DFT results

With EAM (force field), we obtain for Ti₃TaCo₄Al₄ (Pmm2, #25) (+1% biaxial strain in the (001) plane, other dimensions held) (remark: doubtful: it relaxed to a cell whose proportions differ from the given one's by over 8%) a total energy per atom referenced to zero strain of 2.532 meV/atom and an average in-plane stress (tensile positive) of 2.649 GPa.

With LDA, we obtain for a 2D sheet of ZrSnSSe₃ (+2% uniaxial strain in its plane, at right angles to a shortest lattice vector) a total energy per atom referenced to zero strain of 2.504 meV/atom and a σ2D (uniaxial, tensile positive) of 1.029 N/m.